Calculated properties

Within PBEsol + Kubo-Greenwood, amorphous Ni48Al12N40 (a-Ni48Al12N40) (melt-quench structure, FM start, frozen ions, spin-up and spin-down conductivities added) (remark: this method missed its lab check on glasses; spin mixing could raise it; the true value may be far higher, owing to localization; some light atoms bonded to each other; partly a metal with trapped N2 molecules; its elements have begun to separate, so it may depend on the cell's size; not fully relaxed; a learned potential made the glass) is found to have a residual resistivity of 318 μΩ cm.

Within r2SCAN + Kubo-Greenwood on PBEsol geometries, Ru randomly substituted for Al in RuAl (Pm-3m) (Mott two-current model, 6.1 in every 100 lattice sites, equivalent to 12% of Al sites, spins initialized ferromagnetically, lattice vibrations neglected, direction-averaged) (remark: spin mixing could raise it; some moments ended antiparallel, which may not be the lowest order; this functional tends to overestimate metals' moments) is found to have a residual resistivity of 45.5 μΩ cm and a residual resistivity per defect concentration of 7.4 μΩ cm per % of sites.

Within LDA + Kubo-Greenwood on PBEsol geometries, anti-site disordering in CoSi2 (Fm-3m) (long-range order 0.89, with 1 for full order and 0 for random, initialized ferromagnetically, frozen ions, averaged over directions, 1/ρ = 1/ρ↑ + 1/ρ↓) (remark: not checked against measurements; spin mixing could raise it) is found to have a residual resistivity of 92.3 μΩ cm.

Rh randomly substituted for Cu in Cu (Fm-3m) (c = 12.0/100 per lattice site, no phonons, direction-averaged) was studied in r2SCAN + Kubo-Greenwood on PBEsol geometries, where its residual resistivity equals 41.5 μΩ cm and its residual resistivity per defect concentration equals 3.5 μΩ cm per % of sites.

amorphous Ru36Mo24N40 (a-Ru36Mo24N40) (melt-and-quench structure, atoms held fixed) was studied in PBEsol + Kubo-Greenwood (remark: the same calculation in r2SCAN missed its lab check on glasses; some light atoms bonded to each other; not fully relaxed; a learned potential made the glass), where its residual resistivity equals 187 μΩ cm.

Within LDA + Kubo-Greenwood on PBEsol geometries, Ru randomly substituted for Al in Al (Fm-3m) (c = 2.9/100 per lattice site, no phonons, direction-averaged) is found to have a residual resistivity of 14.1 μΩ cm and a residual resistivity per defect concentration of 4.9 μΩ cm per % of sites.

Within PBEsol + Kubo-Greenwood, Rh randomly substituted for Mo in Mo (Im-3m) (c = 12.0/100 per lattice site, no phonons, direction-averaged) is found to have a residual resistivity of 44.9 μΩ cm and a residual resistivity per defect concentration of 3.7 μΩ cm per % of sites.

Within r2SCAN + Kubo-Greenwood on PBEsol geometries, randomly placed Mo atoms on Ni sites in NiSi (Pnma) (6.2 per 100 lattice sites, or 12% of the Ni sites, atoms at rest, averaged over directions) (remark: a cell changed shape, which a film might not allow) is found to have a residual resistivity of 160 μΩ cm and a residual resistivity per defect concentration of 26 μΩ cm per % of sites.

Within PBEsol + Kubo-Greenwood, amorphous Ru72Si18N10 (a-Ru72Si18N10) (melt-and-quench structure, atoms held fixed) (remark: the same calculation in r2SCAN missed its lab check on glasses; quenched so fast that a real film may be bonded otherwise; a learned potential made the glass) is found to have a residual resistivity of 135 μΩ cm.

Within LDA + Kubo-Greenwood on PBEsol geometries, As randomly substituted for Ru in Ru (P6_3/mmc) (c = 3.1/100 per lattice site, no phonons, direction-averaged) is found to have a residual resistivity of 26.2 μΩ cm and a residual resistivity per defect concentration of 8.4 μΩ cm per % of sites.

Zn randomly substituted for Rh in Rh (Fm-3m) (c = 2.9/100 per lattice site, no phonons, direction-averaged) was studied in PBEsol + Kubo-Greenwood, where its residual resistivity equals 9.2 μΩ cm and its residual resistivity per defect concentration equals 3.2 μΩ cm per % of sites.

Within PBEsol + Kubo-Greenwood, amorphous Ru36Mo54N10 (a-Ru36Mo54N10) (melt-and-quench structure, atoms held fixed) (remark: the same calculation in r2SCAN missed its lab check on glasses; a learned potential made the glass) is found to have a residual resistivity of 112 μΩ cm.

Antisite disorder in Zr4Al3 (P6/mmm) (long-range order parameter 0.75, where 1 is ordered and 0 random, atoms at rest, averaged over directions) was studied in r2SCAN + Kubo-Greenwood on PBEsol geometries (remark: not checked against measurements), where its residual resistivity equals 160 μΩ cm.